Calculated properties

crystal & space group & case & theory & remark & d_min(N–Cu), q = +1 [Å] & d_min(N–Cu), q = 0 [Å] \\
\hline
Cu2O & Pn-3m & interstitial N & DD-RSH-CAM & this charge state isn't settled & 1.88 & 1.90 \\